[HSE] Hf3Fe2Ni [P4/mmm], +3% uniaxial strain along [100], other dimensions held: minimum optical phonon frequency ω_min at the Γ point (imaginary modes negative) = 35.74 cm-1
[HSE] Ba2ZnCuP2 [No. 187]: minimum optical phonon frequency ω_min at the Γ point (imaginary modes negative) = 69.23 cm-1
[HSE] chalcopyrite zinc germanium arsenide, -3% uniaxial deformation along [100]: minimum optical phonon frequency ω_min at the Γ point (imaginary modes negative) = 72.67 cm-1
[GGA-PBEsol] Zr2Se [No. 164]: minimum optical phonon frequency ω_min at the Γ point (imaginary modes negative) = 130.9 cm-1
[r²SCAN] K2ZnO2 [No. 72]: minimum optical phonon frequency ω_min at the Γ point (imaginary modes negative) = 58.20 cm-1, average high-frequency dielectric constant = 3.073, directionally averaged long-wavelength refractive index = 1.753
[PET-MAD-S 1.6 (machine-learned potential)] Ag5Cu [No. 47]: minimum optical phonon frequency ω_min at the Γ point (imaginary modes negative) = 49.53 cm-1
[GGA-PBEsol] Nb3C2 [No. 160]: minimum optical phonon frequency ω_min at the Γ point (imaginary modes negative) = 120.4 cm-1, e-ph resistivity at 300 K (I ∥ ab) = 28.89 μΩ cm, phonon contribution to the c-axis resistivity at 300 K = 45.75 μΩ cm, electron-phonon coupling strength λ = 0.704, electron mean free path at 300 K = 4.180 nm
[GGA-PBEsol] ordered ZrAl0.5In0.5 [No. 47]: minimum optical phonon frequency ω_min at the Γ point (imaginary modes negative) = 102.5 cm-1, electron-phonon coupling strength λ = 0.483, electron mean free path at 300 K = 5.481 nm
[r²SCAN] Ba2MnZn2As2O2 [No. 139], +1% biaxial strain parallel to (001): minimum optical phonon frequency ω_min at the Γ point (imaginary modes negative) = 60.11 cm-1
[r²SCAN] NaK3ZrSe4 [No. 215], keeping the NaAg3ZrSe4 lattice: minimum optical phonon frequency ω_min at the Γ point (imaginary modes negative) = -109.9 cm-1, average high-frequency dielectric constant = 4.058, directionally averaged long-wavelength refractive index = 2.014, Δn (n_e − n_o) = 0.000
[EAM (force field)] TaMo8 [No. 139], +2.25% shear, axes [001] and [100]: minimum optical phonon frequency ω_min at the Γ point (imaginary modes negative) = 112.2 cm-1
[rVV10] titanium diselenide [No. 186], +1.6% biaxial strain parallel to (0001): minimum optical phonon frequency ω_min at the Γ point (imaginary modes negative) = 20.54 cm-1
[PET-OMat-S (machine-learned potential)] FeGa2Si [No. 194], -3.6% biaxial strain parallel to (0001): minimum optical phonon frequency ω_min at the Γ point (imaginary modes negative) = 102.4 cm-1
[GGA-PBEsol] PtBiTe [Pmn21], +1.6% uniaxial strain along [001]: minimum optical phonon frequency ω_min at the Γ point (imaginary modes negative) = 51.61 cm-1
[GGA-PBEsol] V2TiSiC4 [P3m1], +1.5% uniaxial strain along [0001]: minimum optical phonon frequency ω_min at the Γ point (imaginary modes negative) = 91.00 cm-1
[GAM] MgCd2ZnTe4 [R3m]: minimum optical phonon frequency ω_min at the Γ point (imaginary modes negative) = 24.10 cm-1
[HSE03] Sc2AuIn [P4/mmm], at 1 GPa: minimum optical phonon frequency ω_min at the Γ point (imaginary modes negative) = 70.50 cm-1
[PET-OMat-S (machine-learned potential)] BaMg2Cu2 [No. 139], +1.5% uniaxial deformation along [001]: minimum optical phonon frequency ω_min at the Γ point (imaginary modes negative) = 90.22 cm-1
[GGA-PBEsol] Sr2Cd4AlInSi2 [No. 5], keeping the Sr2Zn4AlInSi2 lattice: minimum optical phonon frequency ω_min at the Γ point (imaginary modes negative) = 55.84 cm-1
[PET-MAD-S 1.6 (machine-learned potential)] Pd5Zn [P-62m]: minimum optical phonon frequency ω_min at the Γ point (imaginary modes negative) = 80.53 cm-1
[GGA-PBEsol] ordered HgS0.75Se0.25 [No. 31]: minimum optical phonon frequency ω_min at the Γ point (imaginary modes negative) = 22.08 cm-1
[HSE12] SrRhGe3 [No. 107], at 5 GPa: minimum optical phonon frequency ω_min at the Γ point (imaginary modes negative) = 109.2 cm-1
[PET-OMat-S (machine-learned potential)] Cu3Al [No. 44], keeping the Ag3Al lattice: minimum optical phonon frequency ω_min at the Γ point (imaginary modes negative) = 52.00 cm-1
[GGA-PBEsol] Hf2Mo [Cmcm], +1% uniaxial strain along [010]: minimum optical phonon frequency ω_min at the Γ point (imaginary modes negative) = 72.55 cm-1
[HSE06+D3(BJ)] InGaSe2I2 [Cm], +1.5% biaxial strain in the (010) plane, other dimensions held: minimum optical phonon frequency ω_min at the Γ point (imaginary modes negative) = 30.40 cm-1
[WC] SrAgBi [No. 186]: minimum optical phonon frequency ω_min at the Γ point (imaginary modes negative) = 58.50 cm-1
[GGA-PBEsol] lutetium titanate [No. 12]: minimum optical phonon frequency ω_min at the Γ point (imaginary modes negative) = 100.4 cm-1
[r²SCAN] FeAlGe [P4/nmm], +4.5% shear strain between [110] and [001]: minimum optical phonon frequency ω_min at the Γ point (imaginary modes negative) = 154.2 cm-1
[GGA-PBEsol] Ag2ZnSiS4 [No. 7], +3% biaxial (010) strain at constant perpendicular cell length: minimum optical phonon frequency ω_min at the Γ point (imaginary modes negative) = 31.59 cm-1, average high-frequency dielectric constant = 6.712, directionally averaged long-wavelength refractive index = 2.591
[LDA] BeCu2GeS4 [No. 121]: minimum optical phonon frequency ω_min at the Γ point (imaginary modes negative) = 103.9 cm-1
[r²SCAN] In3B2P2Sb3 [R3m]: minimum optical phonon frequency ω_min at the Γ point (imaginary modes negative) = 25.03 cm-1
[MACE-MPA-0 (machine-learned potential)] CsPbInCl6 [No. 149], -1.6% uniaxial deformation along [11-20]: minimum optical phonon frequency ω_min at the Γ point (imaginary modes negative) = 26.94 cm-1